First-principles data

Within DFT (PBEsol), an ordered alloy with Ca substituting for 1 of 16 Mo atoms in Mo [Im-3m] (charge-neutral Mo15Ca cell with Pm-3m symmetry) is found to have an average lattice parameter a referred to the host unit cell of 3.151 angstrom.
Within DFT (PBEsol), an ordered alloy with Te on 1 of 8 P sites in InP [F-43m] (neutral In8P7Te cell of symmetry F-43m) is found to have an average lattice parameter a referred to the host unit cell of 5.987 angstrom.
An ordered alloy with Pd substituting for 1 of 16 W atoms in W [Im-3m] (charge-neutral W15Pd cell with Pm-3m symmetry) was studied in DFT (PBEsol), where its average lattice parameter a referred to the host unit cell equals 3.151 angstrom.
Within RPBE, an ordered alloy with Zr on 1 of 8 Ti sites in TiN [Fm-3m] (neutral Ti7ZrN8 cell of symmetry Fm-3m) is found to have an average lattice parameter a referred to the host unit cell of 4.324 angstrom.